Calculated properties

[GGA-PBEsol] HfSiGe2O8 (space group #47): hole mass (harmonic mean over directions) = 1.802 m_e, shear modulus (Hill average) = 122.6 GPa, Young's modulus (Hill average) = 312.6 GPa, Poisson's ratio (Hill average) = 0.275, longitudinal speed of sound in a polycrystal = 7.683 km/s